Calculated properties

| compound | space group | case | theory | surface energy [J/m2] |
|---|---|---|---|---|
| TiCoPt | P4/nmm | (110) surface | r²SCAN | 1.80 |
| orthorhombic Ti₅Fe₃ | Immm | (031) slab | r²SCAN | 2.23 |